La2GeN in Cmcm / r2SCAN (remark: metallic, and in good metals electrons carry most of the heat) / B/G 1.68 / longitudinal speed of sound 4.57 km/s / shear wave velocity 2.64 km/s / mean sound speed 2.93 km/s / Debye temperature T$_D$ 307 K / minimum lattice thermal conductivity κ$_{min}$ 0.68 W m⁻¹ K⁻¹